Computed values

| compound | symmetry | case | functional | remark | result |
|---|---|---|---|---|---|
| HfO₂ (hafnium oxide) | Pca2₁ | Ce_Hf | r2SCAN with HSE06 band edges | less sure for a partly filled d or f shell; the carriers may be the host's own; a charge may not be stable; the host's gap may be too narrow; not checked against measurements | transition level above valence band (-1/-2) 5.70 eV; transition level below conduction band (-1/-2) 0.38 eV |
| O on N's site in a stack of monoclinic ZrO2(010) between TiN(001) electrodes with 5.5 more O per nm² | - | 4.3 Å deep in the electrode from interface 1, site with 6 Ti nearest neighbours, areal density 9.2×10¹³ cm⁻² | HSE06 | one site in one model; only its sign was checked against measurements | shift of the electron barrier (positive if the effective work function rises) -0.02 eV |
| aqueous oxidation of the Si-C bond of Si(OSiH3)3-CH3 (a cluster model of a low-k organosilicate) by peracetic acid | - | microsolvated by 3 additional H2O, c(etchant) = 1 mol/L, oxidation in multiple steps | r2SCAN-D4/SMD//B3LYP-D4 | this method missed its lab check; the change with temperature is unreliable | log10 of the Eyring rate per bond in s⁻¹ (80 °C, 1 mol/L of etchant) -4.9 |
| amorphous Ta₂O₅ with 4.7×10¹⁴ OH/cm² | - | reaction [C2H5O]* + MoCl5 → Cl* + [C2H5O]MoCl4 at a full inhibitor layer of ethanol (bound by EtOH + OH* → C2H5O* + H2O; 4.7 per nm²), less one molecule per cell,, cell footprint 1.27 nm², gas pressure set to 10 Pa | transition-state theory on HSE06-D3(BJ)//r2SCAN+rVV10 | not checked against measurements; in the adsorbed product the ligand only bridges to the surface; one patch of a glass that a learned potential made; the separated products may be too high; the slab has a lower form; with estimated vibrations | Arrhenius activation energy of desorption of the gaseous product (400 °C) 0.88 eV; log10 of the rate constant of desorption of the gaseous product in s⁻¹ (400 °C) 11.9 |
| reaction CH₄* → CH₃* + H* on Rh(111) precovered with 6.0 CH₃ per nm² | - | 1.01 nm² surface supercell | r2SCAN+rVV10//rev-vdW-DF2 | not checked against measurements; the search may have missed a lower arrangement of the layer; the slab's lower magnetic state isn't used | reaction energy (each species adsorbed separately) 0.08 eV |
| amorphous Al₂O₃ with 7.2×10¹⁴ OH/cm² | - | dichlorobis(cyclopentadienyl)hafnium adsorbed, cell footprint 1.11 nm², gas pressure set to 10 Pa | transition-state theory on HSE06-D3(BJ)//r2SCAN+rVV10 | not checked against measurements; one patch of a glass that a learned potential made; the slab has a lower form | log10 of the equilibrium fractional coverage by the intact molecule, ignoring reactions (250 °C) -0.9 |
| amorphous SiOCN with 11 at.% H (Si₄₀O₄₀N₁₈C₁₀H₁₄ model) | - | one Ne atom, most favorable site in one cell, center to nearest glass atom 2.57 Å before insertion, shortest contact after insertion 2.57 Å for Ne–H, no thermal motion | r2SCAN+rVV10 | the glass is a bond-switching model | Bader charge of Ne -0.02 e; largest displacement of an atom of the glass 0.02 Å; strain energy of the glass 0.00 eV |
| gaseous TiCl2I | - | name: dichloroiodotitanium | B2GP-PLYP-D3(BJ)//ωB97X-D3(BJ) | not checked against measurements; probably a little low, as the bonds to iodine come out too short | vertical electron affinity 1.76 eV; anion vertical detachment energy 2.54 eV |
| calcium- and hafnium-codoped wurtzite AlN, with 16.7% and 16.7% of cation sites occupied, respectively | - | (0001) film, equibiaxial strain +1%, one SQS realization (Al₃₂Ca₈Hf₈N₄₈), single polarization domain | r2SCAN+rVV10 | this method missed its lab check | piezoelectric constant d33,f of a clamped film (along its normal) 9.57 pm/V |
| one Cr atom on free-standing pristine monolayer 1H-WS2 | - | - | RPBE on r2SCAN+rVV10 geometries | the same calculation in r2SCAN+rVV10 missed its lab check | binding energy (at its deepest site, against the free atom, positive if bound) 0.54 eV; energy relative to the free atom (at the transition state for passing through) 2.77 eV |
| AlN(10-10), with one NH2 on each top Al and one H on each top N | - | surface N atom (bonded to 2 H and Al, and to Al of the adsorbate; donating 2 H bonds to N; level with the adsorbate-free surface's top heavy atom) beside the adsorbed product of the step N-AlEt2* + NH3 → N-AlEt(NH2)* + C2H6 (earlier: AlEt3 monomer binds at N-H and loses Et as C2H6), coverage 1.08 per nm² | r2SCAN on r2SCAN+rVV10 geometries | the product may have lower forms | Bader charge of N (ground state) -1.75 e; Bader charge of N (with the core hole, counting its charge) -1.49 e |
| H interstitial close to the Si(110)/SiO₂ interface | - | depth of 5.2 Å in amorphous SiO₂ from interface 2, 1 O neighbor(s) in charge state +1, 1 Si neighbor(s) in charge state -1 | HSE06 | one site in one model; its depth differs with its charge | net spin moment (charge state -1) 0.00 μB; length of the H atom's shortest bond, to Si (charge state -1) 1.53 Å; intrinsic atomic orbital (IAO) charge of the H atom (charge state -1) -0.28 e |
| LaI₂ (lanthanum diiodide) | I4/mmm | DFT-r2SCAN optimised crystal structure | LAK | without dispersion, so weakly bound layers or chains may lie too far apart | mean Fermi velocity 4.92 ×10⁵ m/s |
| amorphous InGaZnO₄ cooled from the melt at 3 K/ps | - | In atom (neighbours O at 2.05, 2.06, 2.13, 2.18 and 2.30 Å; nearest metal Zn at 3.12 Å; 4.36 Å from the defect) at interstitial H (charge 0; as H on metal; nearest metals Zn at 1.8 Å, Zn at 1.9 Å, Ga at 2.5 Å, Zn at 2.8 Å and Ga at 3.2 Å) | r2SCAN | a learned potential made the glass; the structure isn't a minimum in HSE06; this method's Ga and In couplings were 30 to 70% too small in two measured radicals; the isotropic part lacks core polarization; this form is never the stable one in HSE06 | isotropic ¹¹⁵In hyperfine coupling -66.4 MHz; principal ¹¹⁵In hyperfine value (smallest in size) -60.6 MHz; principal ¹¹⁵In hyperfine value (middle in size) -68.7 MHz; principal ¹¹⁵In hyperfine value (largest in size) -70.0 MHz |
| bare Si(100), with buckled dimers (p(2×2)) | - | N atom (bonded to N, and to Si of the surface) of intact adsorbed N2O, coverage 0.85 per nm² | r2SCAN on r2SCAN+rVV10 geometries | at best metastable, as a reacted form is lower; less sure, as electrons probably drifted into a level that the hole pulls down | Bader charge of N (with the core hole, counting its charge) -0.84 e; adsorbate's gain of Bader electrons with the core hole (which overstates the charge transfer) 0.47 |
| reaction [In(NO₃)₂(H₂O)₄]⁺ + NO₃⁻ ⇌ [In(NO₃)₃(H₂O)₃] + H₂O in water | - | ligand, in any protonation state: nitrate | PBE0-D3(BJ)/SMD//B3LYP-D4 with no outer waters | the same calculation in ωB97M-V/SMD missed its lab check; the method's mean absolute error on like measurements is 8.8 log units | log10 of the binding constant at 25 °C 2.3 |